LAK + Boltzmann transport with a constant relaxation time predicts that TaSe3 in P21/m (r2SCAN structure, axes b < a < c) (remark: the same calculation in r2SCAN missed its lab check on Hall coefficients for a constant mean free path; without dispersion, so weakly bound layers or chains may lie too far apart; its Fermi surface is small, so slight doping could change this greatly; the mean Hall coefficient's sign depends on the scattering that is assumed; so anisotropic that a polycrystal's value can lie far from the mean) has an ordinary weak-field Hall coefficient at 295 K (negative if electron-like) (averaged over directions) of -53.0 ×10⁻¹⁰ m³/C. r2SCAN + Boltzmann transport with a constant mean free path predicts that A15 Nb3Ir (at the r2SCAN equilibrium geometry) (remark: this method missed its lab check; the mean Hall coefficient's sign depends on the scattering that is assumed) has an ordinary weak-field Hall coefficient at 295 K (negative if electron-like) of -1.30 ×10⁻¹⁰ m³/C.